Calculated properties

Compound  System  Method  Remark  Fermi-contact hyperfine coupling a for silicon-29 [MHz]  Axial component b of the ²⁹Si hyperfine tensor (A∥ = a + 2b) [MHz]
c-Si  zinc on a lattice site complexed with an interstitial iron atom, charge 0, spin 2, about Cs symmetry, nucleus: Si with 4 Si at 2.36 to 2.40 Å and 1 Fe at 2.91 Å, 2.91 Å from the atom with the most spin, mean of 2 alike  PBEsol on HSE06 geometries  the isotropic part lacks core polarization  -6.09  -0.50